Simulation summary

compound & space group & system & method & result \\
\hline
Y2RuIr3Si4 & P-4m2, no. 115 & - & rMS-RPBEl & density of states within about 0.4 eV of the Fermi energy 0.488 states/eV per atom \\
Mg2YGa4(001) surface & C2/c, no. 15 & t_film = 11.5 Å & PBEsol & surface energy γ 1.0 J/m2 \\
Mg2Zn3S4Se & Cm, no. 8 & neutral point defect V_S (site 3 of 4), 30-atom supercell, elemental reference states & r²SCAN+rVV10 & ΔE_f 4.3 eV \\
Y4Ir4Ga & C2/m, no. 12 & neutral point defect Ga_Ir (9-fold site), simulation box of 27 atoms & r²SCAN+SOC & density of states within about 0.4 eV of the Fermi energy 0.607 states/eV per atom \\